When dissolved La in Cu (Fm-3m) is calculated with PBEsol on r2SCAN geometries (remark: the same calculation in r2SCAN missed its lab check on differences between solutes), the activation energy for vacancy-mediated diffusion at equilibrium, referenced to the most stable site is 1.22 eV.
When dissolved Nb in hexagonal Hf (P6<sub>3</sub>/mmc) is calculated with optB86b-vdW on r2SCAN geometries (remark: the same calculation in r2SCAN missed its lab check on differences between solutes), the activation energy for vacancy-mediated diffusion at equilibrium, referenced to the most stable site is 2.97 eV.
We ran optB86b-vdW on r2SCAN geometries on dissolved La in cubic Mo (Im-3m) (remark: the same calculation in r2SCAN missed its lab check on differences between solutes) and found that its activation energy for vacancy-mediated diffusion at equilibrium, referenced to the most stable site is 3.75 eV.
We ran r²SCAN on dissolved Ge in cubic W (Pm-3n) (remark: this method missed its lab check on differences between solutes) and found that its activation energy for vacancy-mediated diffusion at equilibrium, referenced to the most stable site is 6.28 eV.
We ran PBEsol on r2SCAN geometries on dissolved Bi in cubic Ta (Im-3m) (remark: the same calculation in r2SCAN missed its lab check on differences between solutes) and found that its activation energy for vacancy-mediated diffusion at equilibrium, referenced to the most stable site is 3.70 eV.